- Ir2P(111)/Zn3Mo2O9(001) Schottky contact: r2SCAN+rVV10 with HSE06 band edges (remark: this method failed a lab check: a barrier's change between two metals on one substrate) φBn 1.84 eV, φBp 2.56 eV
- Ga(010)–monolayer HfS2 interface: r2SCAN+rVV10 energy per unit area to separate the interface into unrelaxed slabs 0.540 J/m^2, interlayer spacing at the contact 2.43 Å, work function Φ of the contact 4.814 eV, vacuum level with the sheet relative to that without it 0.245 eV
- W in contact with Si(110): r2SCAN meta-GGA interface energy 1.28 J/m^2
- amorphous B0.8Al0.2O1.5 on monolayer WS2: r2SCAN with hybrid band edges (remark: a learned potential made the glass; this method failed its lab check) conduction band offset (B0.8Al0.2O1.5 minus WS2) 3.099 eV, valence band offset (barrier for holes from WS2 into B0.8Al0.2O1.5) 4.127 eV
- P-4m2 Ga2AsP(112) [zincblende (110)] on P-4m2 AlInP2(112) [zincblende (110)], fit 2: HSE06 hybrid DFT (remark: not checked against measurements) valence band offset Ev(Ga2AsP) − Ev(AlInP2) 0.41 eV, conduction band offset Ec(Ga2AsP) − Ec(AlInP2) -0.01 eV
- a-Ba0.5P0.5O1.5N0.17/GaN: r2SCAN with hybrid band edges (remark: a learned potential made the glass; this method failed a lab check: barrier for electrons) conduction band offset (Ba0.5P0.5O1.5N0.17 minus GaN) 3.318 eV
- AlAs(110) on InP(110): r2SCAN+rVV10 with HSE06 band edges valence band offset Ev(AlAs) − Ev(InP) -0.20 eV
- Fm-3m Ir(100) on P-4m2 InGaP2(112) [zincblende (110)]: r2SCAN+rVV10 with HSE06 band edges (remark: this method failed a lab check: a barrier's change between two metals on one substrate) φBn 0.49 eV, φBp 1.29 eV